Simulation summary

Q: What does r2SCAN+SOC give for GeSi₃C(11-20) surface in R-3m (film thickness 5.4 Å)?
A: The WF is 4.75 eV.

Task: estimate the HSE12s result for a (010) thin film of Ce₂Ru₂Al (t ≈ 10 Å, outermost Ce atoms replaced with Lu) (remark: doubtful: the cells may differ in a second way, such as a distortion that only some of them made, so their differences needn't come from the stated change).
Answer: WF 3.08 eV

Task: estimate the HSE06 result for a (110) thin film of V₂MoMn (t ≈ 8 Å, outermost Mn atoms replaced with Co).
Answer: WF 4.65 eV

Q: What does r²SCAN give for the (100) surface of YPd2Zn4 in P42/mnm (3.7 Å film)?
A: The WF is 3.85 eV.